{"formula": "InGaZnO4", "sg": "No. 10", "case": "Os atom occupying a Ga lattice site (OsGa), Ga and Zn ordered in rows, charge +2, spin 1/2, about Cs symmetry, nucleus: Os with 5 O at 1.82 to 2.06 Å, part of the defect and with the most spin", "xc": "HSE06", "remark": "transition-metal guests' couplings missed their lab check; much of the isotropic part may be the PAW potential's error; the PAW potential made test molecules' isotropic parts too large; the orbital term is left out, and may be large; the isotropic part lacks core polarization; in a test radical the isotropic part was over 25% off the all-electron value", "principal value of A(¹⁸⁹Os) with the smallest absolute value [MHz]": -249, "principal ¹⁸⁹Os hyperfine coupling constant (second largest in magnitude) [MHz]": -250, "¹⁸⁹Os A-tensor principal component (largest in magnitude) [MHz]": -499}